DFT results

[r2SCAN+rVV10] monoclinic CeAgIBr4 (C2/m, #12): centroid of the occupied I 5p PDOS (E_VBM = 0) = -1.30 eV, number of electrons in occupied 4p states per Br atom = 5.3, centroid of the occupied Br 4p PDOS (E_VBM = 0) = -1.85 eV
[r2SCAN+rVV10] orthorhombic Tb2TeS2 (Immm, #71): centroid of the occupied S 3p PDOS (E_VBM = 0) = -2.35 eV
[r2SCAN+rVV10] KAcTeSe (R3m): centroid of the occupied Te 5s PDOS (E_VBM = 0) = -9.28 eV, number of electrons in occupied 5p states per Te atom = 4.7, centroid of the occupied Te 5p PDOS (E_VBM = 0) = -0.87 eV, number of electrons in occupied 4p states per Se atom = 4.8, centroid of the occupied Se 4p PDOS (E_VBM = 0) = -1.48 eV
[r2SCAN+rVV10] orthorhombic CaYAgTe2S (Cmcm, #63): centroid of the occupied Te 5p PDOS (E_VBM = 0) = -2.26 eV, number of electrons in occupied 3p states per S atom = 5.0, centroid of the occupied S 3p PDOS (E_VBM = 0) = -3.37 eV
[r2SCAN meta-GGA] monoclinic CaAgBiS3 (P2_1/m, #11): centroid of the occupied S 3p PDOS (E_VBM = 0) = -2.55 eV
[r2SCAN+rVV10] tetragonal Rb2TeBr6: centroid of the occupied Br 4p PDOS (E_VBM = 0) = -1.74 eV
[r2SCAN+rVV10] SnGeTe2 (Pm): centroid of the occupied Ge 4p PDOS (E_VBM = 0) = -3.82 eV, number of electrons in occupied 5s states per Te atom = 1.8, centroid of the occupied Te 5s PDOS (E_VBM = 0) = -11.83 eV, number of electrons in occupied 5p states per Te atom = 4.2, centroid of the occupied Te 5p PDOS (E_VBM = 0) = -3.40 eV
[r2SCAN+rVV10] BaTbAgS3 (C2/m): centroid of the occupied S 3p PDOS (E_VBM = 0) = -2.48 eV
[r2SCAN meta-GGA] stannite Cu2BeSnS4: centroid of the occupied S 3p PDOS (E_VBM = 0) = -4.36 eV
[r2SCAN+rVV10] monoclinic HgIn2SnBr4 (C2/m, #12): centroid of the occupied Sn 5s PDOS (E_VBM = 0) = -5.82 eV, number of electrons in occupied 5p states per Sn atom = 1.5, number of electrons in occupied 4p states per Br atom = 5.3, centroid of the occupied Br 4p PDOS (E_VBM = 0) = -3.27 eV
[r2SCAN+rVV10] rhombohedral Rb3Tl3CaBr8 (R-3m, #166): centroid of the occupied Br 4p PDOS (E_VBM = 0) = -1.36 eV
[r2SCAN+rVV10] orthorhombic GeAsS (Pnna, #52): centroid of the occupied As 4p PDOS (E_VBM = 0) = -2.41 eV, number of electrons in occupied 3p states per S atom = 4.5, centroid of the occupied S 3p PDOS (E_VBM = 0) = -2.47 eV
[r2SCAN+rVV10] cubic Cs2PbPdCl6 (Fm-3m, #225): centroid of the occupied Pd 4d PDOS (E_VBM = 0) = -2.69 eV, number of electrons in occupied 3p states per Cl atom = 5.6, centroid of the occupied Cl 3p PDOS (E_VBM = 0) = -2.94 eV
[r2SCAN+rVV10] Cs2K3NpS6 (C2/m): centroid of the occupied Np 5f PDOS (E_VBM = 0) = -1.17 eV, number of electrons in occupied 3p states per S atom = 4.7, centroid of the occupied S 3p PDOS (E_VBM = 0) = -1.37 eV
[r2SCAN+U+rVV10] monoclinic CsPbCoCl5 (C2/c, #15): centroid of the occupied Co 3d PDOS (E_VBM = 0) = -3.22 eV, number of electrons in occupied 3p states per Cl atom = 5.6, centroid of the occupied Cl 3p PDOS (E_VBM = 0) = -1.97 eV
[r2SCAN+rVV10] monoclinic Pb3Sn2GeTe6 (C2/m, #12): centroid of the occupied Te 5p PDOS (E_VBM = 0) = -2.73 eV
[r2SCAN+U] monoclinic CePmCl5 (P2_1/m, #11): centroid of the occupied Cl 3p PDOS (E_VBM = 0) = -5.07 eV
[r2SCAN+rVV10] monoclinic LiPbAuSe2 (P2/c, #13): centroid of the occupied Se 4p PDOS (E_VBM = 0) = -2.84 eV
[r2SCAN+rVV10] Rb2Ga2Se3 (C2/m): centroid of the occupied Se 4p PDOS (E_VBM = 0) = -2.18 eV
[r2SCAN+rVV10] monoclinic K2Na3InCl6 (C2/m, #12): centroid of the occupied Cl 3p PDOS (E_VBM = 0) = -2.47 eV
[r2SCAN+rVV10] K3In2As3 (Cmce): centroid of the occupied As 4s PDOS (E_VBM = 0) = -9.69 eV, number of electrons in occupied 4p states per As atom = 4.1, centroid of the occupied As 4p PDOS (E_VBM = 0) = -1.58 eV
[r2SCAN meta-GGA] monoclinic SrLuAgS3 (C2/m, #12): centroid of the occupied S 3p PDOS (E_VBM = 0) = -2.91 eV
[r2SCAN+U] K2NpI2Cl4 (I4/mmm): centroid of the occupied I 5p PDOS (E_VBM = 0) = -0.71 eV, number of electrons in occupied 3p states per Cl atom = 5.4, centroid of the occupied Cl 3p PDOS (E_VBM = 0) = -1.80 eV
[r2SCAN+rVV10] CsYCdS3 (Cmcm): centroid of the occupied S 3p PDOS (E_VBM = 0) = -1.51 eV